formula	space group	case	theory	atomic volume [Å³/atom]
Al₇B₁₂ (aluminum boride)	Immm	spin-paired calculation	DFT (r2SCAN)	8.8
K₂BaCu₂O₃ (potassium barium copper oxide)	Amm2	-	r2SCAN+U	19.4